- Ni2Al5 (P6_3/mmc), neutral Al monovacancy (V_Al) (next to 8 Al and 3 Ni), 28-atom supercell: DFT-LDA electronic DOS in a window of about ±0.4 eV centered on the Fermi energy 0.333 states/eV per atom
- tetragonal scheelite bismuth vanadium tetraoxide (I4_1/a), substitutional Mg on the Bi site (Mg_Bi), 1 out of 4: GGA-PBEsol ΔE_sub -0.77 eV
- α-calcium difluoride(111) slab, film 15.6 angstroms in thickness: r²SCAN (remark: doubtful: it includes the strain energy of another functional's geometry) γ_surf 0.48 J/m^2; vs experiment: surface energy 0.45 J/m² ((111) face, 298 K)
- ZnCr2O2Se2 (Cm): r2SCAN+rVV10 maximum spin magnetic moment on a single atom 2.581 μ_B
- BaSeS (Cc): PBE+D3 formation energy from the elements -1.45 eV per atom
- KHg2 (Imma), neutral K monovacancy (V_K), 24-atom cell, K-rich growth conditions: r²SCAN energy of formation 1.29 eV
- ordered Zr0.25Ti0.75Si2 (Amm2), neutral Ti monovacancy (V_Ti) (site 1 of 2), relative to the pure elements, supercell of 36 atoms: r²SCAN (remark: doubtful: it includes the strain energy of another functional's geometry) energy of formation 3.11 eV
- PtSeTe (P3m1), nanosheet, 2-layer slab: r2SCAN+D3(BJ)-ATM (remark: doubtful) electronic DOS in a window of about ±0.2 eV centered on the Fermi energy 0.204 states/eV per atom
- Mg4SnSiO8 (F-43m): r2SCAN+D3(BJ)-ATM me* 0.36 m₀
- NiAgCu2 (I-4m2), (100) surface, 7.4 Å film: GGA-PBEsol WF 4.72 eV
- ordered WS0.5Se1.5 (C2/m), nanosheet, 2-layer slab: HSE06@PBE calculated band gap 1.76 eV
- NaMnSb (P4/nmm), neutral Sb-on-Na antisite defect (Sb_Na), 24-atom supercell: GGA-PBEsol mean radial displacement of the defect's first coordination shell (positive outward) -0.014 Å, largest host-atom relaxation distance 0.152 Å
- Bi2Te3 (R-3m), sheet, 3 layers: PBE+D3(BJ) calculated lowest direct bandgap 0.470 eV; vs experiment: bulk Bi2Te3 (R-3m): smallest direct gap 0.18 eV
- ordered W0.5Mo0.5S2, nanosheet: TPSS EA 4.01 eV
- In2AsSb (Pmn21), (100) surface, 6.8 Å film: HSEsol EA 4.32 eV
- zirconium(IV) carbide (R3m), neutral native Zr interstitial (Zr_i), 28-atom cell, C-rich growth conditions: PET-OMat-S (machine-learned potential) (remark: doubtful: it includes the strain energy of another functional's geometry) energy of formation 3.78 eV
- MoRu3(0001) slab (P6_3/mmc), film 10.7 angstroms in thickness: DFT-LDA calculated band gap 0.00 eV
- Sc2AlN3 (Immm): GGA-PBE atomic volume 10.6 Å³ per atom
- GaAl2N2As (P21), (100) surface, 10.3 Å film: GGA-PBE calculated band gap 1.46 eV
- TaC (I4/mmm), neutral N interstitial, under -2% of biaxial strain in the (001) plane, 32-atom cell: GGA-PBE largest host-atom relaxation distance 0.275 Å
- RuCuAl4(100) slab (I422), film 5.9 angstroms in thickness: r2SCAN+SOC WF 4.12 eV
- TiAsCl, neutral Cl vacancy in a sheet, 36-atom cell: HSEsol (remark: doubtful) EA 3.90 eV
- alpha-plumbous oxide, neutral Li interstitial defect (Li_i), 32-atom supercell: GGA-PBE (remark: doubtful) total spin magnetic moment of the cell 0.000 μ_B, maximum spin magnetic moment on a single atom 0.000 μ_B
- In3AlTe4 (Cmcm): PBE0 calculated band gap 1.37 eV